ScSiSe3 [P-31m], fixed ScSiTe3 cell
functional: HSE06+D3
computed electronic band gap: 2.23 eV

Al7PSb6 [I-4m2], +1.5% uniaxial strain along [100]
functional: HSE06
computed electronic band gap: 1.35 eV

PdSeBr [C2/m], fixed PdSBr cell
functional: CAM-B3LYP
computed electronic band gap: 4.51 eV

TaNbCo4Al2 [P4/mmm]
functional: TPSS
computed electronic band gap: 0.00 eV